When AlGa3P2Sb2 in C2 (-3% biaxial strain in the (100) plane, other dimensions held) is calculated with r²SCAN, the avg. NN distance rNN is 2.399 Å, the shortest Sb–X distance (X in the first shell) is 2.581 Å and the d_max from Sb to its first coordination shell is 2.598 Å. We ran HSE06 on Ga3P3Te4Se2 in P-1, No. 2 and found that its atomic volume is 23.4 Å³/atom. When LiHfIrSn in F-43m, No. 216 is calculated with PBEsol, the atomic volume is 16.3 Å³/atom. We ran PBEsol on SrInS2Cl in C2/m and found that its directionally averaged hole effective mass (harmonic mean) is 0.946 m_e. We ran r²SCAN on Pt2CoAl3 in P4/mmm and found that its ρ is 11.00 g cm⁻³, its avg. NN distance rNN is 2.568 Å, its cell parameter a is 2.832 Å, its c-axis lattice parameter is 9.979 Å and its Pt-site bond length averaged over the 14 nearest neighbours is 2.822 Å. When RbKCaH4 in I4mm, No. 107 is calculated with LDA, the lowest zone-center optical phonon frequency (negative if imaginary) is 69.23 cm^-1. When ScVO4 in P2/c, No. 13 (uniaxial strain ∥ [010]: -2.4%, transverse dimensions constant) is calculated with r²SCAN, the lowest zone-center optical phonon frequency (negative if imaginary) is 124.3 cm^-1, the average electronic part of the relative permittivity is 6.098 and the isotropically averaged refractive index n(λ → ∞) is 2.469. When YRhAuCu in Pmmm, No. 47 is calculated with r²SCAN, the atomic volume is 16.9 Å³/atom. We ran HSE06 on BaRuZnGe2 in I-4m2, No. 119 and found that its K0 is 55 GPa. We ran PET-OMAD-S (machine-learned potential) on Sr3HgF8 in Pm-3m and found that its atomic volume is 15.5 Å³/atom. When Ti5VC3N3 in P3m1 is calculated with SG4, the heat of formation is -1.32 eV per atom. When NbCuZn in P-6m2 is calculated with HSE06, the theoretical Eg is 0.00 eV.